First-principles data

The reaction O-AlMe2* + H2O → O-AlMe(OH)* + CH4 (co-reactant's ligand exchange; following O-H* + AlMe3 → O-AlMe2* + CH4; the grafted Al is bonded to one O and one OH of the surface) on alpha-cristobalite SiO2 (101) surface, single silanol coverage 4.9 /nm² (1.63 nm² cell) was studied in r²SCAN+rVV10 (remark: not checked against measurements), where its adsorption energy of the reactant before it reacts (negative values mean binding) equals -0.94 eV, its reaction energy from separated reactants to separated products equals -1.53 eV, its reaction energy ΔE, separated reactants → separated products, at the most favorable site found equals -1.90 eV and its reaction energy excluding product desorption (separated reactants to adsorbed products) equals -1.21 eV.
The etch step (*Si)2(*SiCl)SiCl + HCl(g) → (*Si)2SiCl2 + *SiHCl (HCl breaking the Si-Si dimer bond; biaxially strained by -2%) on Si(100)(2×1) with two Cl atoms per dimer (one on each Si) (1.14 nm² cell) was studied in r²SCAN+rVV10 (remark: not checked against measurements), where its ΔE_ads prior to reaction (< 0 when bound) equals -0.16 eV and its energy of the product state with respect to the non-interacting reactants equals 0.16 eV.